{"formula": "Ag4BaLa", "sg": "#47", "xc": "r²SCAN", "L* value": 82, "a*": -2, "yellowness (b*)": 13, "C*": 13}
{"formula": "P3N3Cl3F3", "sg": "Cmc21", "xc": "r2SCAN+rVV10", "electron effective mass along the a axis [m_e]": 0.90, "electron effective mass along b [m_e]": 1.1, "electron m* (∥ c) [m_e]": 1.1}
{"formula": "Al3CrV12", "sg": "#47", "xc": "r²SCAN", "mean atoms-in-molecules (AIM) basin volume for V [Å³]": 13.1, "mean atoms-in-molecules (AIM) basin volume for Cr [Å³]": 15.5, "mean atoms-in-molecules (AIM) basin volume for Al [Å³]": 14.8}
{"formula": "yttrium oxybromide (YOBr)", "sg": "#129", "xc": "r2SCAN+rVV10", "mean atoms-in-molecules (AIM) basin volume for Y [Å³]": 13.6, "mean atoms-in-molecules (AIM) basin volume for O [Å³]": 12.4, "mean atoms-in-molecules (AIM) basin volume for Br [Å³]": 34.4}
{"formula": "NbSnV", "sg": "#107", "xc": "r²SCAN", "bare conduction-electron plasma energy E_p [eV]": 3.24, "lowest plasmon energy [eV]": 18.12, "solar absorptance of an opaque sample [%]": 44, "luminous transmittance of a 10 nm thick film [%]": 17, "width of the hyperbolic region [eV]": 0.00, "avg. Im ε_inter for λ from 800 to 2500 nm": 33}
{"formula": "ClCu6O8Y", "sg": "#225", "xc": "r²SCAN", "absorption cross section per particle volume (C_abs/V) for a small sphere immersed in water, 400 to 700 nm [μm²/μm³]": 19, "absorption cross section per particle volume (C_abs/V) for a small sphere immersed in water, 700 to 1350 nm [μm²/μm³]": 7.8}
{"formula": "As2C2Nb3V", "sg": "#156", "xc": "r²SCAN", "modulus of rigidity [GPa]": 129, "Young's modulus [GPa]": 322, "Poisson's ratio": 0.25, "ρ_calc [g/cm^3]": 7.61, "bulk modulus (K) [GPa]": 213, "A^U": 0.33}
{"formula": "Ag3F8Ta", "sg": "#21", "xc": "r2SCAN+rVV10 shifted to the HSE06 gap", "refractive index n (λ → ∞)": 1.63, "optical dielectric constant": 2.65, "index of refraction at 589 nm": 1.65, "long-wavelength birefringence": 0.043, "birefringence at 589 nm": 0.040, "constringence": 32}
{"formula": "Cs2Se6UY2", "sg": "#12", "xc": "r2SCAN+rVV10", "electron density-of-states effective mass [m_e]": 8.5, "N_c at 300 K [per cm³]": 6.2e+20, "gap to the next-higher conduction band in the same spin channel [eV]": 0.01, "m_h* [m_e]": 9.5, "m_dh* [m_e]": 8.3, "valence band effective density of states N_v at 300 K [per cm³]": 6e+20}
{"formula": "H6N4O4Pd", "sg": "#2", "xc": "r2SCAN+rVV10", "electron band mass [m_e]": 1.90}
{"formula": "Li3NaS4Ti", "sg": "#215", "xc": "r²SCAN", "Na-site V_zz [×10²¹ V/m²]": 0.00, "Li-site V_zz [×10²¹ V/m²]": -0.047, "η_Q(Li)": 0.00, "size of the Li NMR quadrupolar coupling C_Q [MHz]": 0.046, "Li NQR frequency ν_NQR (highest line) [MHz]": 0.023, "Ti-site V_zz [×10²¹ V/m²]": 0.00}
{"formula": "CaLaCuS3", "sg": "Pnma", "xc": "r²SCAN", "DOS-weighted average of E − E_VBM over occupied S 3p states [eV]": -3.03}
{"formula": "RbMnP", "sg": "P4/nmm", "xc": "r2SCAN+rVV10 shifted to the HSE06 gap", "ordinary refractive index at 589 nm": 3.47, "refractive index for 589 nm light polarised parallel to the c-axis": 2.89}
{"formula": "AlCoFeO4", "sg": "#76", "xc": "r2SCAN+U", "calculated E_g (direct) [eV]": 1.97}
{"formula": "Ti2NbRu3", "sg": "P4/mmm", "xc": "r²SCAN", "avg. Bader charge (Ti) [e]": 1.45, "avg. Bader charge (Nb) [e]": 1.10, "avg. Bader charge (Ru) [e]": -1.34}
{"formula": "H2I3O9Rb", "sg": "#1", "xc": "r²SCAN", "formation energy relative to the convex hull [meV/atom]": 0.0, "atomisation energy per atom [eV atom⁻¹]": 2.98, "ρ_calc [g/cm^3]": 4.48, "formation enthalpy with spin-orbit coupling [eV atom⁻¹]": -0.649}
{"formula": "Ac2Cu2O5", "sg": "#12", "xc": "r2SCAN+U", "magnetization M [μ_B/atom]": 0.00}
{"formula": "Si5Sr3", "sg": "#63", "xc": "r²SCAN", "L* value": 69, "a*": -1, "yellowness (b*)": -2, "C*": 3}
{"formula": "K2BO2(OH)", "sg": "Pnma", "xc": "r²SCAN", "electron occupation of the 2p subshell per oxygen atom": 5.1, "DOS-weighted average of E − E_VBM over occupied O 2p states [eV]": -2.42}
{"formula": "AuTa2", "sg": "#69", "xc": "r²SCAN", "bare conduction-electron plasma energy E_p [eV]": 5.82, "minimum unscreened plasma energy over polarizations [eV]": 4.62, "lowest plasmon energy [eV]": 16.32, "quasi-static Q_LSPR (−ε_1/ε_2) at 633 nm": 0.09, "solar absorptance of an opaque sample [%]": 38, "luminous transmittance of a 10 nm thick film [%]": 21}
{"formula": "Br4La4O3", "sg": "#25", "xc": "r²SCAN", "avg. Bader charge (La) [e]": 1.83, "avg. Bader charge (O) [e]": -1.35, "avg. Bader charge (Br) [e]": -0.77}
{"formula": "La3SbSe2", "sg": "#71", "xc": "r2SCAN+rVV10", "C11 [GPa]": 116, "C12 [GPa]": 18.0, "C13 [GPa]": 71.9, "C22 [GPa]": 168, "C23 [GPa]": 17.6, "C33 [GPa]": 114}
{"formula": "Ag3La2MgZn4", "sg": "#115", "xc": "r²SCAN", "absorptive part of the interband relative permittivity at 3 eV": 7.9, "absorptive part of the interband relative permittivity at 5 eV": 5.0}
{"formula": "Y4Sb3Te", "sg": "Pm-3m", "xc": "r2SCAN+rVV10", "absorptive part of the interband relative permittivity at 3 eV": 11, "absorptive part of the interband relative permittivity at 5 eV": 9.7}